Computed values

Crystal & Space group & System & Functional & Remark & Result \\
\hline
Ti3Si5 & P-62m & - & DFT-HSE06 & - & volume per atom 14 A^3/atom \\
ZrTiZn & I4mm & - & r2SCAN+SOC & - & electronic DOS in a window of about ±0.2 eV centered on the Fermi energy 0.935 states/eV per atom; average v$_{F}$ 2.950 10⁵ m/s \\
HfTi2Te6 & P-31m & -3% biaxial strain in the (0001) plane, other dimensions held & rev-vdW-DF2 & - & electronic DOS in a window of about ±0.2 eV centered on the Fermi energy 0.486 states/eV per atom \\
Ta$_{2}$P & P-62m, #189 & - & PET-OMat-S (machine-learned potential) & - & shear modulus (VRH average) 90.02 GPa; aggregate Young's modulus Y (VRH) 236.5 GPa; C11 317.8 GPa; C12 152.7 GPa; C13 168.9 GPa; C33 289.8 GPa \\
Cd$_{3}$Zn$_{3}$S$_{2}$Se$_{4}$ & P3m1, #156 & - & DFT-r2SCAN & - & frequency of the lowest Γ-point optical mode (negative values denote imaginary frequencies) 24.52 1/cm \\
HfAuCuZn & F-43m, #216 & - & WC & - & frequency of the lowest Γ-point optical mode (negative values denote imaginary frequencies) 128.8 1/cm \\
AlRuGa & Pmmm, #47 & - & DFT-PBEsol & without LO-TO splitting & top zone-centre optical mode 380 1/cm \\
CuPtAg$_{4}$ & C2/m, #12 & - & PET-MAD-S 1.6 (machine-learned potential) & - & volume per atom 16 A^3/atom \\